Simulation summary

When Ag1 Bi1 F4 (space group P4/mmm, #123) is calculated with r2SCAN, the formation energy is -2.13 eV per atom.
We ran SOGGA on carbon on the sulfur site (3-fold site) in Chevrel-phase KMo6S8 (sublattice concentration 1/16) and found that its density of states within about 0.4 eV of the Fermi level is 0.570 states/eV per atom.